| compound | space group | case | theory | remark | result |
|---|---|---|---|---|---|
| tetragonal Ga$_2$TeSe$_2$ | I4$_1$md, tetragonal | Te-on-Ga antisite (Te$_{\mathrm{Ga}}$) | DD-RSH-CAM | From another starting structure this defect rearranged the whole cell, so a lower form exists, its energies are upper limits, and its levels may be wrong | transition level above valence band (0/-1) 1.21 eV; transition level below conduction band (0/-1) 1.74 eV; transition level above valence band (-1/-3) 2.10 eV; transition level below conduction band (-1/-3) 0.85 eV |
| Ag2CdSiTe4 | I-42m | Ag vacancy | DD-RSH-CAM | - | transition level above valence band (0/-1) 0.04 eV; transition level below conduction band (0/-1) 1.28 eV |
| β-NaFeO2-type ZnGeN$_2$ | - | Ge monovacancy (V$_{\mathrm{Ge}}$) | r2SCAN with HSE06 band edges | further charges may be stable | transition level above valence band (+1/0) 1.68 eV; transition level below conduction band (+1/0) 1.57 eV; transition level above valence band (0/-2) 2.52 eV; transition level below conduction band (0/-2) 0.73 eV; transition level above valence band (-2/-3) 3.00 eV; transition level below conduction band (-2/-3) 0.25 eV |
| CaB5O8(OH)·H2O | P21/c | Si on B's site, site 4e at 0.32 0.05 0.65 | r2SCAN+rVV10 with HSE06 band edges | - | transition level above valence band (+1/-1) 4.64 eV; transition level below conduction band (+1/-1) 2.68 eV |
| Sr6Y2Al4O15 | No. 5 | Mn on the Y site | r2SCAN with HSE06 band edges | - | transition level above valence band (+1/0) 1.82 eV; transition level below conduction band (+1/0) 3.91 eV; transition level above valence band (0/-1) 2.86 eV; transition level below conduction band (0/-1) 2.86 eV |
| monoclinic AgGeSbO$_5$ | C2/c, monoclinic | W at the Sb position (W$_{\mathrm{Sb}}$) | HSE06 | - | transition level above valence band (+1/0) 2.06 eV; transition level below conduction band (+1/0) 0.04 eV |
| orthorhombic YF3 | Pnma | O on F's site, site 4c at 0.48 0.25 0.91 | HSE06 | - | transition level above valence band (+1/0) 1.91 eV; transition level below conduction band (+1/0) 8.34 eV; transition level above valence band (0/-1) 4.21 eV; transition level below conduction band (0/-1) 6.03 eV |
| BaSi6N8 | Imm2 | P on N's site, site 4c at 0.22 0 0.54 | r2SCAN with HSE06 band edges | further charges may be stable | transition level above valence band (+1/0) 1.05 eV; transition level below conduction band (+1/0) 3.47 eV |
| beta-Ga$_2$Se$_3$ | - | Se-on-Ga antisite (Se$_{\mathrm{Ga}}$), 4a position with (x, y, z) = (0.03, 0.25, 0.5) | HSE06 | further charges may be stable | transition level above valence band (+3/+1) 0.37 eV; transition level below conduction band (+3/+1) 1.74 eV; transition level above valence band (+1/0) 0.49 eV; transition level below conduction band (+1/0) 1.62 eV; transition level above valence band (0/-1) 0.65 eV; transition level below conduction band (0/-1) 1.46 eV |
| zircon LuVO$_4$ | - | Cl at the O position (Cl$_{\mathrm{O}}$) | r2SCAN with HSE06 band edges | further charges may be stable | transition level above valence band (+1/0) 3.29 eV; transition level below conduction band (+1/0) 1.19 eV |
| tetragonal CaCrO$_4$ | I4$_1$/amd, tetragonal | Cl at the O position (Cl$_{\mathrm{O}}$) | HSE06 | - | transition level above valence band (+1/0) 1.93 eV; transition level below conduction band (+1/0) 1.76 eV |
| Ga2TeS2 | Cc | Te vacancy | DD-RSH-CAM | - | transition level above valence band (+2/0) 1.12 eV; transition level below conduction band (+2/0) 1.78 eV; transition level above valence band (0/-2) 1.96 eV; transition level below conduction band (0/-2) 0.94 eV |
| CuPt-ordered In$_{0.5}$Ga$_{0.5}$P | R3m, rhombohedral | C at the P position (C$_{\mathrm{P}}$), 3a position with (x, y, z) = (0, 0, 0.62) | HSE06 | - | transition level above valence band (0/-1) 0.04 eV; transition level below conduction band (0/-1) 1.45 eV |
| monoclinic Ba$_3$NF$_3$ | P2$_1$/m, monoclinic | F-on-N antisite (F$_{\mathrm{N}}$) | HSE06 | further charges may be stable | transition level above valence band (+2/+1) 1.92 eV; transition level below conduction band (+2/+1) 0.35 eV |
| tetragonal DyNbO$_4$ | I4$_1$/a, tetragonal | Dy monovacancy (V$_{\mathrm{Dy}}$) | r2SCAN with HSE06 band edges | further charges may be stable; 4f levels left out | transition level above valence band (+3/+2) 0.42 eV; transition level below conduction band (+3/+2) 5.04 eV; transition level above valence band (+2/+1) 1.08 eV; transition level below conduction band (+2/+1) 4.38 eV; transition level above valence band (+1/-1) 1.19 eV; transition level below conduction band (+1/-1) 4.27 eV |
| monoclinic Ba$_4$Ga$_2$O$_7$ | P2$_1$/c, monoclinic | O monovacancy (V$_{\mathrm{O}}$), reduced coordinates (0.01, 0.66, 0.18), position 4e | r2SCAN with HSE06 band edges | further charges may be stable | transition level above valence band (+2/0) 3.11 eV; transition level below conduction band (+2/0) 1.93 eV |
| triclinic Ag$_2$W$_2$O$_7$ | P-1, triclinic | N at the O position (N$_{\mathrm{O}}$), Wyckoff 2i, at 0.11 0.14 1.0 in direct coordinates | r2SCAN with HSE06 band edges | - | transition level above valence band (0/-1) 0.97 eV; transition level below conduction band (0/-1) 1.88 eV |
| orthorhombic PtGeSe | Pca2$_1$, orthorhombic | Br at the Se position (Br$_{\mathrm{Se}}$) | HSE06 | further charges may be stable | transition level above valence band (+1/0) 0.85 eV; transition level below conduction band (+1/0) 0.00 eV |
| Li5TaO5 | C2/m | Ta vacancy | HSE06 | - | transition level above valence band (0/-1) 1.91 eV; transition level below conduction band (0/-1) 3.46 eV; transition level above valence band (-1/-2) 2.21 eV; transition level below conduction band (-1/-2) 3.16 eV; transition level above valence band (-2/-3) 2.59 eV; transition level below conduction band (-2/-3) 2.77 eV |
| monoclinic C$_4$H$_6$N$_8$S$_2$ | P2$_1$/c, monoclinic | N monovacancy (V$_{\mathrm{N}}$) | DD-RSH-CAM | further charges may be stable | transition level above valence band (+1/0) 0.20 eV; transition level below conduction band (+1/0) 6.18 eV; transition level above valence band (0/-1) 5.12 eV; transition level below conduction band (0/-1) 1.26 eV |
| trigonal MgGeTeO$_6$ | P-31c, trigonal | Co at the Mg position (Co$_{\mathrm{Mg}}$) | HSE06 | - | transition level above valence band (+1/0) 1.03 eV; transition level below conduction band (+1/0) 3.70 eV |
| orthorhombic HgZn$_2$S$_3$ | Fdd2, orthorhombic | S-on-Hg antisite (S$_{\mathrm{Hg}}$) | r2SCAN with HSE06 band edges | further charges may be stable | transition level above valence band (+2/+1) 0.17 eV; transition level below conduction band (+2/+1) 1.94 eV; transition level above valence band (+1/0) 0.72 eV; transition level below conduction band (+1/0) 1.38 eV; transition level above valence band (0/-2) 1.61 eV; transition level below conduction band (0/-2) 0.50 eV |
| wurtzite AlN | - | defect pair of a N monovacancy and C at the N position (V$_{\mathrm{N}}$–C$_{\mathrm{N}}$) | r²SCAN | - | transition level above valence band (+3/+2) -0.33 eV; transition level above valence band (+2/+1) 0.77 eV; transition level above valence band (+1/0) 1.00 eV; transition level above valence band (0/-1) 4.06 eV; transition level above valence band (-1/-2) 4.70 eV |
| Sn3GeO8 | Immm | interstitial H | r2SCAN with HSE06 band edges | - | transition level above valence band (+1/0) 2.85 eV; transition level below conduction band (+1/0) 0.02 eV |